Task: estimate the DD-r²SCANH with spin-orbit coupling result for pyroxene-type BiGaO₃.
Answer: calculated VBM–CBM gap 3.58 eV

Task: estimate the HSE06 result for MgGa₃As₃Te in No. 160.
Answer: calculated VBM–CBM gap 1.12 eV

Q: What does HSE06 give for Bi₂MgTe₄ in No. 166?
A: The calculated VBM–CBM gap is 1.19 eV.

Task: estimate the DD-r²SCANH result for LiCN₅H₂ in No. 14.
Answer: calculated VBM–CBM gap 7.41 eV

Q: What does HSE06 give for K₄Zr₅O₁₂ in No. 164?
A: The calculated VBM–CBM gap is 4.74 eV.

Q: What does HSE06 give for germanium(IV) oxide in No. 72?
A: The calculated VBM–CBM gap is 5.42 eV.
In experiments on GeO2 (rutile, P42/mnm), the band gap is 4.6 eV.

Task: estimate the GW (G0W0 from r²SCAN) result for Ca₃AlN₃ in No. 14.
Answer: calculated VBM–CBM gap 4.00 eV

Task: estimate the r²SCANh result for Zr₈O₇Se₈S in No. 146.
Answer: calculated VBM–CBM gap 2.53 eV

Task: estimate the HSE06 result for PbFCl-type zirconium oxide sulfide.
Answer: calculated VBM–CBM gap 1.63 eV

Q: What does r²SCAN give for Sr5Ga2As6 in Pbam?
A: The calculated VBM–CBM gap is 0.22 eV.

Task: estimate the HSE06 result for ordered Mg₀.₂₅Cd₀.₇₅Se in No. 215.
Answer: calculated VBM–CBM gap 2.04 eV

Task: estimate the HSE06 result for Lu₃₁GaO₃₂(O₂)₁₆ in No. 8.
Answer: calculated VBM–CBM gap 5.43 eV